r²SCAN run on L12 Fe3Pd, (111) slab, d_slab = 4.3 Å finished: density of states within about 0.2 eV of the Fermi energy = 1.002 states/eV per atom, spin polarisation of the electronic states near the Fermi level = -70.70 %, maximum spin magnetic moment on a single atom = 3.072 μB
SCAN run on Al2Ru (space group Fm-3m) finished: density of states within about 0.2 eV of the Fermi energy = 0.374 states/eV per atom, mean magnitude of the group velocity on the Fermi surface = 8.283 10⁵ m/s
PW91 run on Al2Cu (space group Immm), (001) surface, 16.6 Å film finished: density of states within about 0.2 eV of the Fermi energy = 0.325 states/eV per atom
GGA-PBEsol run on FePd (space group R-3m), (11-20) slab, d_slab = 5.4 Å finished: density of states within about 0.2 eV of the Fermi energy = 0.885 states/eV per atom, spin polarisation of the electronic states near the Fermi level = -67.45 %
GGA-PBEsol run on CoAl, (110) film, ~8 Å thick, outermost Al replaced by Ti finished: density of states within about 0.2 eV of the Fermi energy = 0.921 states/eV per atom
DFT-LDA run on NiSb2 (space group Pnnm), (001) surface, 9.7 Å film finished: density of states within about 0.2 eV of the Fermi energy = 0.514 states/eV per atom
GGA-PBE run on D019 MoCo3 (space group P63/mmc), (10-10) surface, 13.3 Å film finished: density of states within about 0.2 eV of the Fermi energy = 0.827 states/eV per atom, spin polarisation of the electronic states near the Fermi level = -28.18 %, maximum spin magnetic moment on a single atom = 1.424 μB
GGA-PBEsol run on Ru2HgSi (space group P4/mmm) finished: density of states within about 0.2 eV of the Fermi energy = 1.068 states/eV per atom, mean magnitude of the group velocity on the Fermi surface = 3.161 10⁵ m/s
DFT-LDA run on LiIn (space group Pm-3m) finished: density of states within about 0.2 eV of the Fermi energy = 0.304 states/eV per atom, mean magnitude of the group velocity on the Fermi surface = 12.19 10⁵ m/s
DFT-LDA run on Sr2CuO2Br2 (space group I4/mmm) (remark: doubtful: it relaxed to a cell whose proportions differ from the given one's by over 8%) finished: density of states within about 0.2 eV of the Fermi energy = 0.139 states/eV per atom
GGA-PBEsol run on NiAs-type VP, (10-10) slab, d_slab = 5.3 Å finished: density of states within about 0.2 eV of the Fermi energy = 0.970 states/eV per atom
r²SCAN run on fluorite-type CoSi2, (111) slab, d_slab = 12.3 Å finished: density of states within about 0.2 eV of the Fermi energy = 0.494 states/eV per atom
GGA-PBEsol run on PdNiGeSi (space group P21/m), (010) surface, 3.4 Å film finished: density of states within about 0.2 eV of the Fermi energy = 0.466 states/eV per atom
rev-vdW-DF2 run on CoI2 (space group P-3m1), sheet, 4L finished: density of states within about 0.2 eV of the Fermi energy = 0.852 states/eV per atom, spin polarisation of the electronic states near the Fermi level = 97.80 %, maximum spin magnetic moment on a single atom = 0.905 μB
GGA-PBE run on Re3Ni (space group P6_3/mmc), (0001) slab, d_slab = 4.4 Å finished: density of states within about 0.2 eV of the Fermi energy = 1.391 states/eV per atom
vdW-DF-cx run on fcc Ni finished: density of states within about 0.2 eV of the Fermi energy = 1.743 states/eV per atom, mean magnitude of the group velocity on the Fermi surface = 2.717 10⁵ m/s, spin polarisation of the electronic states near the Fermi level = -80.04 %, maximum spin magnetic moment on a single atom = 0.621 μB [experiment: ordered moment 0.6 μB (fcc, for Ni, 0 K, neutron diffraction)]